First-principles data

orthorhombic CuGeO<sub>3</sub> / MS-PBEl (remark: not the ground state) / maximum local spin moment 0.000 Bohr magnetons
hexagonal Fe<sub>2</sub>Ga<sub>2</sub>S<sub>5</sub> (space group P6<sub>3</sub>/mmc), two-dimensional (2D) nanosheet, layer number N = 1 / r2SCAN+rVV10 (remark: not the ground state) / magnetic moment per atom 0.89 μ_B/atom